DFT results

crystal	system	method	remark	isotropic ¹⁷O hyperfine coupling a [MHz]	axial ¹⁷O hyperfine coupling b (A∥ = a + 2b) [MHz]	quadrupole coupling eQVzz/h of ¹⁷O [MHz]	field-gradient asymmetry η	net spin on the atom (in its Voronoi cell) [electrons]	net s spin on the atom (in its PAW sphere) [electrons]
theta-Al2O3	complex of a substitutional F impurity at the O site and a H interstitial defect, charge +1, spin 1/2, on the O site with 3 Al at a mean 1.83 Å, about C1 symmetry, nucleus: O with 4 Al at 1.82 to 2.02 Å, 2.3 Å from the atom with the most spin	HSE06	this charge is never the stable one	-16.5	-3.88	-1.07	0.12	0.021	0.002